Computed values

[HSE06] SnCs₂Cl₃Br (I4mm): theoretical min. direct gap = 2.185 eV
[PBEsol] Sr2PbTiO6 (P4mm): theoretical E_g = 0.78 eV
[PBEsol] CuIrTi₆ (I4/mmm): average volume per atom = 15.3 A^3/atom
[SevenNet-l3i5 (machine-learned potential)] Ni₁₁Ir (P6̄2m): formation energy per atom = 0.00 eV atom⁻¹
[LDA] Cu₂Mg₂Ba₃As₄ (P3̄m1), on the lattice of Ba3Mg2Cu2Sb4 (remark: doubtful: the gap is so narrow that the bands may be crossed or inverted): theoretical min. direct gap = 0.094 eV
[r²SCAN] ZrPdSb (Pnma): formation energy per atom = -0.81 eV atom⁻¹
[PBEsol] ZnPb₂MgS₄ (I4̄), at 2 GPa: effective mass of electrons = 0.43 mₑ
[PBEsol] Sn₂SSe, two-dimensional structure (remark: without LO-TO splitting): highest phonon wavenumber at q = 0 (without LO–TO splitting) = 271 cm⁻¹
[HSE06+D3] C₁₀H₆Ga₂F₄N₄ (C2/m): density = 2.074 g cm⁻³, nearest-neighbor distance averaged over all atoms = 1.308 Å, a-axis lattice constant = 11.11 Å, lattice constant b = 9.603 Å, c = 6.026 Å, lattice angle β of the conventional cell = 97.84 deg
[r²SCAN] Bi₂NiLa (P4/nmm), on the lattice of LaNiSb2: nearest-neighbor distance averaged over all atoms = 2.890 Å, mean distance between the Bi site and its first-shell neighbors = 3.062 Å
[HSE06] ZnPt₂Ge₂ (P3̄m1): bulk modulus B_0 = 136 GPa
[r²SCAN0] Ba3CaPb2O8 (P-3m1): theoretical E_g = 4.41 eV
[r²SCAN+rVV10] YCo2Mg3 (P6/mmm): theoretical E_g = 0.00 eV
[LC-ωPBE] R-phase bismuth iron oxide, +3.6% shear strain between [0001] and [11-20]: total magnetic moment per atom = 0.00 μ_B/atom [lab value: BiFeO3 (perovskite): saturation moment per atom 0.01 μB (in a saturating field, 5 K, weak ferromagnetism of canted antiferromagnet, epitaxial film, SQUID magnetometry)]
[r²SCAN] ScY₂LaP₄ (Imma), -1.5% biaxial strain in the (001) plane: a-axis lattice constant = 7.959 Å, lattice constant b = 11.24 Å, c = 8.157 Å, density = 4.419 g cm⁻³, nearest-neighbor distance averaged over all atoms = 2.794 Å, shortest Sc–X distance (X in the first shell) = 2.812 Å
[optB88-vdW] SrSe₂ (C2/c): formation energy per atom = -1.54 eV atom⁻¹
[rVV10] C7H5Br2NO2 (P-1), at 4.5 GPa (remark: doubtful: it relaxed to a cell whose proportions differ from the given one's by over 8%): theoretical E_g = 2.37 eV
[PET-OMat-S (machine-learned potential)] Sn₄Ge₅Si₅ (R3m), -2% biaxial strain in the (0001) plane: average volume per atom = 25.1 A^3/atom
[MEAM (force field)] Ni5Mn3 (I4/mmm) (remark: doubtful: it relaxed to a cell whose proportions differ from the given one's by over 8%): average volume per atom = 11.5 A^3/atom
[PET-OMat-S (machine-learned potential)] CoB₂SnO₆ (R3̄): bulk modulus B_0 = 142 GPa
[PBEsol] Zn₃SiGe₂C₃S₃ (P31c): effective mass of electrons = 0.34 mₑ
[r²SCAN] rock salt indium monophosphide, +2.4% uniaxial strain along [110]: density = 5.773 g cm⁻³, nearest-neighbor distance averaged over all atoms = 2.737 Å, shortest In–X distance (X in the first shell) = 2.737 Å, longest In–X distance (X = first-shell neighbor) = 2.768 Å, avg. transverse strain ε_T = -0.630 % [lab value: unstrained InP (zincblende, F-43m): density 4.8 g/cm³]
[PBEsol] Al₂Ga₂PSb₃ (C2): average volume per atom = 26.5 A^3/atom
[MS-B86bl] Hf2Sn3S10 (P-3m1) (remark: doubtful: it includes the strain energy of another functional's geometry): formation energy per atom = -0.80 eV atom⁻¹